## a-SiO₂ slab with 4.1 surface OH per nm², trimethylindium adsorbed on a full inhibitor layer of (dimethylamino)trimethylsilane (bound by SiMe3(NMe2) + H* → SiC3H9* + C2H7N; 2.8 per nm²), surface cell area 1.45 nm²
HSE06-D3(BJ)//r2SCAN+rVV10 results
remark: not checked against measurements; one patch of a glass that a learned potential made; the slab has a lower form
adsorption energy for molecular (undissociated) adsorption, negative if favourable: -0.61 eV